DFT results

VC (Fm-3m), interstitial B, under 1 bar each of B2H6 and H2, if no compound forms by PBEsol on rescaled r2SCAN geometries (remark: not checked against measurements; run without spin, though r2SCAN would give the crystal moments; beyond the dilute limit, so only a formal value) => common logarithm of the equilibrium B-to-host atom ratio in solid solution at 800 °C -1.8